Calculated properties

At the DFT (PBEsol) level, Ag1 Li3 Ni3 O8 [R-3m] ((0001) biaxial strain, ε = +3%) shows a computed band gap of 0.00 eV.

At the DFT (PBE) level, Al1 Na5 S2 Se2 [P2<sub>1</sub>] shows a computed band gap of 2.44 eV.